First-principles data

According to r2SCAN+D3(BJ), Hf2TiTaS2Te5Se (Pm) has a mean nearest-neighbour distance of Hf of 2.532 Å and a mean nearest-neighbour distance of Ti of 2.428 Å.